Calculated properties

La4MgZn (P4/mmm) | DFT (r2SCAN) | absorption of a small sphere in water (400 to 700 nm) 18 μm²/μm³ | absorption of a small sphere in water (700 to 1350 nm) 4.7 μm²/μm³
MnGaAlO4 (Cmcm) | r2SCAN+U | elastic constant (C11) 231 GPa | elastic constant (C12) 86.1 GPa | elastic constant (C13) 62.0 GPa | elastic constant (C22) 276 GPa | elastic constant (C23) 116 GPa | elastic constant (C33) 329 GPa
CsYbInTe3 (Cmcm) | r2SCAN+rVV10 | nearest neighbours (In–Te) 2.77 Å | nearest neighbours (Yb–Te) 3.16 Å | nearest neighbours (Cs–Te) 3.85 Å
La2PdPt4Ga3 (P-4m2) | DFT (r2SCAN) | formation energy -1.01 eV/atom
SrCu2GeP (I4mm) | DFT (r2SCAN) | field gradient Vzz (P) 5.17 ×10²¹ V/m² | field gradient's asymmetry (P) 0.00
TlBiMgBr6 (P-31c) | r2SCAN+rVV10 | electrons per atom (filled shells, Tl 6s) 2.0 | band centre from the valence band top (filled shells, Tl 6s) -3.32 eV | electrons per atom (filled shells, Tl 6p) 0.8 | electrons per atom (filled shells, Bi 6s) 2.0 | band centre from the valence band top (filled shells, Bi 6s) -9.61 eV | electrons per atom (filled shells, Bi 6p) 2.0
La3RuBi (Pm) | r2SCAN+rVV10 | magnetic moment 0.00 μB/atom
BiInF6 (R-3) | r2SCAN shifted to the HSE06 gap | onset of direct absorption at 1 per μm 6.14 eV | computed onset above band gap 0.40 eV | onset of direct absorption at 10 per μm 6.30 eV | direct absorption at 589 nm 0.00 per μm | efficiency of an ideal solar cell 0.5 μm thick by direct absorption 0.0 %
Mg3Pd2In2 (R-3m) | DFT (r2SCAN) | mean Bader basin volume (Mg) 6.8 Å³ | mean Bader basin volume (Pd) 31.1 Å³ | mean Bader basin volume (In) 25.8 Å³
Ba2CuZn7 (P-4m2) | DFT (r2SCAN) | nearest neighbours (Cu–Zn) 2.53 Å | nearest neighbours (Zn–Zn) 2.53 Å | nearest neighbours (Ba–Cu) 3.46 Å
Y4AgIn (P4/mmm) | DFT (r2SCAN) | log moment slope with log volume -0.28 | hydrostatic bulk modulus 54.6 GPa
Ba2GaGe (Amm2) | DFT (r2SCAN) | elastic constant (C11) 62.6 GPa | elastic constant (C12) 15.5 GPa | elastic constant (C13) 13.1 GPa | elastic constant (C22) 61.8 GPa | elastic constant (C23) 20.1 GPa | elastic constant (C33) 40.0 GPa